Calculated properties

1. ordered Mg0.125Hg0.875Te (space group F-43m): r²SCAN+rVV10 shear modulus μ 13 GPa, Young's modulus 36 GPa
2. CaLiSeI (space group P63mc): r²SCAN shear modulus μ 11 GPa, Young's modulus 28 GPa
3. Cu3Pt2Ni3 (space group R-3m): r²SCAN shear modulus μ 78 GPa, Young's modulus 208 GPa
4. FeCuYBaO5 (space group P4mm): r²SCAN shear modulus μ 66 GPa, Young's modulus 168 GPa